Computed values

In2Ga2SSe3 [P3m1], Sn substituting for Ga (next to 1 Ga and 3 Se), 1 in 8; PBE+D3 (remark: doubtful: it includes the strain energy of another functional's geometry); substitution energy 1.30 eV